Computed values

We ran LDA on AgCu5 (space group P4/mmm) and found that its density of states within about 0.2 eV of the Fermi level is 0.288 states/eV per atom.
When the (010) surface plane of Au3Cu2In (space group Cmmm) (film 6.5 angstroms in thickness) is calculated with HSE (remark: doubtful), the work function is 4.40 eV.
When the neutral point defect Sr_Al (site 1 of 3) in Sr2Zn3InAl4 (space group P-4m2) (pure-element reservoirs, 30-atom supercell) is calculated with HSE (remark: doubtful: it includes the strain energy of another functional's geometry), the formation energy is 1.97 eV.
We ran HSE on the (100) surface plane of SrNiGa3 (space group I4mm) (film 8.5 angstroms in thickness) and found that its theoretical band gap is 0.00 eV.
When the neutral point defect V_Cu (site 2 of 4) in Ag2Cu7Al3 (space group Imm2) (pure-element reservoirs, 36-atom supercell) is calculated with HSE (remark: doubtful: it includes the strain energy of another functional's geometry), the formation energy is 0.60 eV.
We ran GGA-PBEsol on As substituting for P (next to 2 Hf and 4 Zr) in HfZr3P4 (space group Pm-3m) (1 in 16) and found that its density of states within about 0.4 eV of the Fermi level is 0.441 states/eV per atom.
We ran GGA-PBEsol on Zn substituting for In in InCoF6 (space group R-3) (1 in 4) and found that its substitution energy is 2.08 eV.
We ran GGA-PBEsol on a neutral H interstitial in AgBiW2O8 (space group C2/m) (24-atom cell) (remark: doubtful: the result may have an error that comes from the set-up or the analysis) and found that its largest spin moment on one atom is 0.311 μB.
We ran PBEsol+SOC on PrCo2Si2 (space group I4/mmm) and found that its density of states within about 0.2 eV of the Fermi level is 1.811 states/eV per atom, its largest spin moment on one atom is 1.709 μB and its largest orbital moment on one atom, in size is 1.258 μB.
We ran r²SCAN on the point defect Sn_Zn in rock-salt zinc oxide (1 out of 27) and found that its lattice constant a is 4.305 Å, its mean distance from the doped site to its 6 nearest neighbours is 2.276 Å and its change in volume per atom is 2.652 %.
When the point defect P_Te (site 7 of 8) in MgCd6HgTe8 (space group Pm) (1 out of 16) is calculated with r²SCAN, the lattice constant a is 7.925 Å, the lattice constant b is 4.604 Å, the lattice constant c is 15.29 Å, the mean distance from the doped site to its 4 nearest neighbours is 2.512 Å and the change in volume per atom is -2.208 %.
We ran PBEsol+DMFT on Pb2VO4 (space group I4/mmm) and found that its largest lasting moment of a d shell in the paramagnet is 0.713 μB, its largest instantaneous moment of a d shell is 1.593 μB and its mass enhancement of the quasiparticles is 2.122.
We ran HSE on the (100) surface plane of FeCuAl (space group P4/nmm) (film 7.3 angstroms in thickness) (remark: doubtful: it includes the strain energy of another functional's geometry) and found that its surface energy is 1.68 J/m².
When a 2D sheet of InSeF (space group C2/m) (1 layer thick) is calculated with HSE06+BSE, the binding energy of the lowest direct exciton is 1.127 eV and the energy of the lowest bright exciton is 1.829 eV.
We ran r²SCAN on the (100) surface plane of Sc2Cu2In (space group P4/mbm) (film 14.3 angstroms in thickness) and found that its surface energy is 1.58 J/m².
When DyAl2Si2 (space group P-3m1) is calculated with HSE (remark: not the ground state), the net magnetic moment is 1.02 μB per atom.